When an ultrathin sheet of monoclinic PtSSe (P21/m, No. 11) (layer count 1) is calculated with PET-MAD-S 1.6 (machine-learned potential) (remark: doubtful: it includes the strain energy of another functional's geometry), the ΔHf is -0.44 eV per atom.
We ran PBE+D3(BJ) on the (10-10) face of wurtzite AlP (P63mc, No. 186) (16.7 Å slab) and found that its electron affinity (EA) is 3.87 eV.
We ran LDA on orthorhombic PbBr2 (Pnma, No. 62) and found that its volume per atom is 33.0 A^3/atom.
We ran GGA-PBEsol on Sn2SiGeO8 (Immm) and found that its electron effective mass m* is 0.20 mₑ.
When an ultrathin sheet of bulk Janus 3R-MoSSe (number of layers: 4) is calculated with LDA (remark: doubtful), the ionization potential (IP) is 4.07 eV.
We ran revPBE on the (001) surface of TiRuGe (P4/nmm) (12.1 Å film) and found that its N(E) within ~0.2 eV of EF is 0.477 states/eV per atom.
We ran PBE+D3(BJ) on I incorporated on the Se sublattice (site 2 of 2) in trigonal Pd2Te2SeS (P3m1, No. 156) (1/6 substitution) and found that its substitution energy E_sub is 0.23 eV.
We ran r2SCAN+rVV10 on LaYGeI2 (P2/m) and found that its electron effective mass m* is 0.35 mₑ.